| compound | functional | binding energy of the complex [kJ/mol] | insertion barrier [kJ/mol] | reaction energy [kJ/mol] |
|---|---|---|---|---|
| SiHCl + ClH2Si–NH2 insertion reaction | ωB97M-V (Psi4, def2-TZVPD) | 83.16 | -22.15 | -170.22 |